monoclinic Au₂Pd₃Sn₂ (001) surface (C2/m), 19.6 Å film by OFR2 (remark: doubtful: it includes the strain energy of another functional's geometry) -> E_surf 0.93 J m-2
orthorhombic Ti₂Cu₃Al (100) surface (Cmmm), 6.2 Å film by r²SCAN -> net magnetic moment μ 0.40 μ_B/atom
SrZnSbF (P4/nmm), neutral Zn interstitial, 32-atom cell, from the pure elements by PBEsol -> defect formation enthalpy ΔHf 2.14 eV
cubic ScAuZnAl (110) surface (F-43m), 4.5 Å film by optB88-vdW -> theoretical band gap Eg 0.00 eV
EuCuOSe (P4/nmm), (100) surface, 3.9 Å film by r²SCAN -> E_surf 0.62 J m-2
tetragonal ordered Zr₀.₅Ti₀.₅IrCoZn (P-4m2), neutral Vac_{Zn} (site 2 of 2), 32-atom cell by r²SCAN -> average nearest-neighbor outward relaxation at the defect site -0.044 Å, max. displacement of host atoms 0.049 Å
orthorhombic Cu₂SiTe₃ (010) surface (Fdd2), 12.5 Å film by r²SCAN -> ionization potential (IP) 5.06 eV
rhombohedral In₃Se₄ (R-3m), Ni_{In} (3-fold site), 1 in 12 by rVV10 (remark: doubtful) -> ΔE_sub 1.20 eV
trigonal TiSn₃S₆Se₂ (P-3m1), neutral Vac_{S} (site 3 of 3), 36-atom cell by HSE06+D3(BJ) -> theoretical ε(lowest unoccupied) − ε(highest occupied) 0.274 eV, net μ_spin per cell 2 μB, largest single-site spin moment (m_max) 0.608 μB
monoclinic Ga₃Al₃NAs₅ (Pm) by HISS -> density of states within about 0.4 eV of the Fermi energy 0.003 states/eV per atom
monoclinic Ta₅S₈ (C2/m) by r²SCAN -> density ρ 8.003 g cm⁻³, nearest-neighbor distance averaged over all atoms 2.447 Å, unit cell dimension a 11.69 Å, lattice constant b 6.973 Å, unit-cell edge length c 8.195 Å, conventional unit cell angle β 133.9 degrees
cubic Zr (Fm-3m), neutral Bᵢ, 27-atom cell by HSE06 -> density of states within about 0.4 eV of the Fermi energy 1.075 states/eV per atom
monoclinic Y₅ZrN₆ (C2/m) by PBEsol -> mean atomic volume 13.8 Å^3/atom
tetragonal SrScPt₂Zn (100) surface (I-4m2), 10.4 Å film by r2SCAN+SOC (remark: doubtful: it includes the strain energy of another functional's geometry) -> E_surf 1.14 J m-2
hexagonal ordered Na₀.₅Li₀.₅O (P-6m2) by r²SCAN -> mean atomic volume 10.8 Å^3/atom
orthorhombic ScCuHfSe₄ (Imma), Ag_{Cu}, 1 in 4 by SCAN0 -> theoretical largest Eg near the Fermi energy 1.600 eV, theoretical ε(lowest unoccupied) − ε(highest occupied) 1.600 eV
MgY3Sc3Se8 (R-3m), neutral Sc-on-Se antisite (5-fold site), 30-atom cell, from the pure elements by r2SCAN+SOC (remark: doubtful: it includes the strain energy of another functional's geometry) -> defect formation enthalpy ΔHf 4.15 eV
corundum-type In₂S₃, Pd_{In}, 25% Pd by HSE06 (remark: doubtful: the cells may be in different spin or electronic states, so their differences needn't come from the stated change) -> theoretical largest Eg near the Fermi energy 1.062 eV, theoretical ε(lowest unoccupied) − ε(highest occupied) 0.000 eV [measured: undoped In2S3 (β, I41/amd): band gap = 2.0 eV (direct)]
Sr₂NiO₃Cl, (100)-oriented slab, about 8 Å thick, with V for the outermost Ni by HSE12 -> net magnetic moment μ 0.21 μ_B/atom
monoclinic Mo₃ReS₅Se₃ (Cm) by GFN1-xTB (tight binding) (remark: doubtful: it relaxed to a cell whose proportions differ from the given one's by over 8%) -> density of states within about 0.4 eV of the Fermi energy 0.317 states/eV per atom
orthorhombic HfTl₂Ga (Fmmm) by HSE12s -> theoretical band gap Eg 0.00 eV
tetragonal Cu₂ZnSnS₄ (P-42c), Ge_{Sn}, 1 in 4 by HSE06 -> ΔE_sub 0.09 eV
Mg2YGa4 (C2/c), (100) surface, 8.1 Å film by PBEsol -> vacuum work function 3.93 eV
monoclinic ordered PtSSe₀.₅Te₀.₅ (Cm), neutral Cuᵢ, 36-atom cell by LDA -> density of states within about 0.4 eV of the Fermi energy 0.304 states/eV per atom
MgSc3S (Pm-3m), Se substituting for S, 25% Se by HISS -> density of states within about 0.4 eV of the Fermi energy 0.544 states/eV per atom
rhombohedral Nb₃Mo₃SnGe (R3) by SG4 -> density of states within about 0.4 eV of the Fermi energy 0.478 states/eV per atom
monoclinic Zr₇CN₆ (C2/m), neutral Vac_{Zr} (site 3 of 4), 42-atom cell by PBEsol -> density of states within about 0.4 eV of the Fermi energy 0.275 states/eV per atom
monoclinic ordered SnS₁.₅Se₀.₅ (Cm), nanosheet, 1 layer by rev-vdW-DF2 (remark: doubtful) -> conduction band minimum below the vacuum level 5.59 eV
GaAl3Sb4 (Cc) by HSE06 -> theoretical largest Eg near the Fermi energy 1.629 eV, theoretical ε(lowest unoccupied) − ε(highest occupied) 1.629 eV
Mg2InN (R-3m) by TM (remark: doubtful: it includes the strain energy of another functional's geometry) -> formation energy from the elements -0.49 eV atom⁻¹
trigonal TaWSe₂Te₂ (P3m1), neutral Vac_{Ta} (next to 3 Se and 3 Te), 36-atom cell by r2SCAN+rVV10 -> density of states within about 0.4 eV of the Fermi energy 0.331 states/eV per atom
Zr2IrP (P21/m), (010) surface, 3.8 Å film by SG4 (remark: doubtful: it includes the strain energy of another functional's geometry) -> E_surf 2.13 J m-2